First-principles data

With r2SCAN, we obtain for Li1 O4 Os1 (#13) a mean Bader charge (Li) of 0.92 e, a mean Bader charge (Os) of 2.73 e and a mean Bader charge (O) of -0.91 e. Calculations on ZrCrAl4 (Pmma) with r2SCAN yield a mean Bader charge (Zr) of 1.22 e, a mean Bader charge (Cr) of -2.63 e and a mean Bader charge (Al) of 0.35 e. Calculations on Zr5Mn4In (P4/mmm) with r2SCAN yield a mean Bader charge (Zr) of 0.80 e, a mean Bader charge (Mn) of -0.78 e and a mean Bader charge (In) of -0.88 e. Calculations on Zr6In2ON (I4/mmm) with r2SCAN yield a mean Bader charge (Zr) of 1.07 e, a mean Bader charge (In) of -1.39 e, a mean Bader charge (O) of -1.55 e and a mean Bader charge (N) of -2.06 e. With r2SCAN+rVV10, we obtain for Cs1 Te4 (#14) a mean Bader charge (Cs) of 0.78 e and a mean Bader charge (Te) of -0.20 e. With r2SCAN, we obtain for Mn2 Ni1 Sn3 (#65) a mean Bader charge (Mn) of 0.34 e, a mean Bader charge (Ni) of -0.43 e and a mean Bader charge (Sn) of -0.09 e. With r2SCAN, we obtain for Fe1 Ir2 (#139) a mean Bader charge (Fe) of 0.72 e and a mean Bader charge (Ir) of -0.36 e. Calculations on MnAu3Zn4 (I4/mmm) with r2SCAN yield a mean Bader charge (Mn) of 0.70 e, a mean Bader charge (Au) of -0.79 e and a mean Bader charge (Zn) of 0.42 e. Calculations on ScSnF7 (P21/c) with r2SCAN yield a mean Bader charge (Sc) of 2.32 e, a mean Bader charge (Sn) of 2.89 e and a mean Bader charge (F) of -0.74 e. With r2SCAN+rVV10, we obtain for Na2 Rb2 Te4 Zr1 (#21) a mean Bader charge (Rb) of 0.83 e, a mean Bader charge (Na) of 0.81 e, a mean Bader charge (Zr) of 1.66 e and a mean Bader charge (Te) of -1.24 e. With r2SCAN+rVV10, we obtain for SrTcBr6 (C2/m) a mean Bader charge (Sr) of 1.61 e, a mean Bader charge (Tc) of 1.44 e and a mean Bader charge (Br) of -0.51 e. Calculations on Cr1 Mn1 Ru1 V1 (#216) with r2SCAN yield a mean Bader charge (V) of 0.87 e, a mean Bader charge (Cr) of 0.24 e, a mean Bader charge (Mn) of 0.33 e and a mean Bader charge (Ru) of -1.43 e. Calculations on Al2 Hf6 Pt1 (#189) with r2SCAN yield a mean Bader charge (Hf) of 0.86 e, a mean Bader charge (Pt) of -2.53 e and a mean Bader charge (Al) of -1.31 e. With r2SCAN, we obtain for Ge1 Nb2 (#140) a mean Bader charge (Nb) of 0.63 e and a mean Bader charge (Ge) of -1.27 e. Calculations on C10H8I2N2Pd (#15) with r2SCAN+rVV10 yield a mean Bader charge (N) of -1.27 e, a mean Bader charge (H) of 0.10 e, a mean Bader charge (Pd) of 0.49 e, a mean Bader charge (C) of 0.19 e and a mean Bader charge (I) of -0.35 e. Calculations on Au2 Hf1 Pd1 (#59) with r2SCAN yield a mean Bader charge (Hf) of 1.93 e, a mean Bader charge (Pd) of -0.52 e and a mean Bader charge (Au) of -0.70 e.